Q: What does PBEsol on HSE06 geometries give for the complex formed by a Zr dopant on an In site and interstitial O (Zr_In–O_i) in bixbyite indium oxide (Ia-3, no. 206) (charge 0, spin 1/2, on the In site with 6 O at a mean 2.19 Å, about C1 symmetry, nucleus: In with 6 O at 2.13 to 2.27 Å, 3.11 Å from the atom with the most spin) (remark: this charge is never the stable one)?
A: The NQCC of ¹¹⁵In is 162 MHz and the ∫(ρ↑ − ρ↓) dV over the atom's Voronoi cell is -0.002 electrons.